Computed values

rev-vdW-DF2 gives the sublimation Cu2(C6H6F9O3P)4(O2CCF3)2(s) → Cu2(C6H6F9O3P)4(O2CCF3)2(g) (C6H6F9O3P has SMILES FC(F)(F)COP(OCC(F)(F)F)OCC(F)(F)F) (molecular crystal, space group P21/c, 2 formula units per primitive cell, an ordered model of a disordered crystal) (remark: this method missed its lab check on differences between like compounds) a zero-point energy difference (gas − solid) of -6.8 kJ mol⁻¹.